At the r²SCAN level, RhCa2H6 (space group P4mm, tetragonal) shows a net magnetization of 0.00 μB per atom.
At the rev-vdW-DF2 level, LiBH4 (space group I-4) shows a net magnetization of 0.00 μB per atom.
According to r²SCAN, Ca3C3S (space group Cm, monoclinic) has a net magnetization of 0.00 μB per atom.
At the r²SCAN level, Ti3Mg2CN4 (space group R-3m, rhombohedral) shows a net magnetization of 0.00 μB per atom.
At the vdW-DF-cx level, CuBO2 (space group R-3m, rhombohedral) shows a net magnetization of 0.00 μB per atom.
At the GGA-PBEsol level, MnLaH9 (space group P-6m2, hexagonal) shows a net magnetization of 0.08 μB per atom.
According to r²SCAN, RhReNb6 (space group Pm-3, cubic) has a net magnetization of 0.00 μB per atom.
According to GGA-PBEsol, AlScTe (space group P4/nmm, tetragonal) has a net magnetization of 0.00 μB per atom.
According to r²SCAN, PdNiH2 (space group Fdd2, orthorhombic) has a net magnetization of 0.00 μB per atom.
According to r²SCAN, GaBr2O6Cl (space group P1, triclinic) has a net magnetization of 0.00 μB per atom.
According to GGA-PBE, Hg2Rh (space group P4/mmm, tetragonal) has a net magnetization of 0.00 μB per atom.
At the r²SCAN level, ThMgCu2Se4 (space group Pm, monoclinic) shows a net magnetization of 0.00 μB per atom.
At the r2SCAN+rVV10 level, LiKSiF6 (space group P312, trigonal) shows a net magnetization of 0.00 μB per atom.
At the r²SCAN level, MgIn2SiP4 (space group I-42m) shows a net magnetization of 0.00 μB per atom.
According to r²SCAN, CoTe2 (space group P-3m1, trigonal) has a net magnetization of 0.00 μB per atom.
According to r2SCAN+rVV10, Y2TeI2 (space group P-3m1) has a net magnetization of 0.00 μB per atom.